DFT results

When In3GaSe2S2 [R3m] (-1% biaxial strain in the (0001) plane) is calculated with r2SCAN+D3(BJ), the a is 3.837 Å, the unit-cell parameter c is 49.53 Å, the mass density is 5.019 g/cm^3, the mean NN distance is 2.528 Å, the shortest S–neighbor distance in the first coordination shell is 2.514 Å and the longest S–neighbour distance in the first coordination sphere is 2.516 Å. We ran DFT (PBEsol) on SrMgPd$_{2}$Ga [I$\bar{4}$m2, tetragonal] and found that its minimum optical phonon frequency ω$_{min}$ at the Γ point (imaginary modes negative) is 97.67 cm⁻¹, its phonon resistivity ρ$_{ph}$ perpendicular to c at T = 300 K is 10.68 μΩ·cm, its c-axis ρ$_{e}$-ph at 300 K is 15.83 μΩ·cm, its electron-phonon coupling constant λ is 0.298 and its electron mean free path λ (300 K) is 12.09 nm. We ran DFT (PBEsol) on Ba2ZnTe2F2 [P-4m2] (+3.38% shear strain between [001] and [100]) (remark: without LO-TO splitting) and found that its ω$_{max}$(Γ) is 256 cm⁻¹. We ran DFT (PBEsol) on NbGaN$_{2}$ [P3m1, trigonal] and found that its DOS within ~0.2 eV of E$_{F}$ is 0.397 states/eV per atom, its average band velocity magnitude at E$_{F}$ is 3.800 10⁵ m/s, its G$_{H}$ is 60.54 GPa, its aggregate Young's modulus Y (VRH) is 164.3 GPa, its second-order elastic constant C$_{11}$ is 284.4 GPa and its second-order elastic constant C$_{12}$ is 131.7 GPa.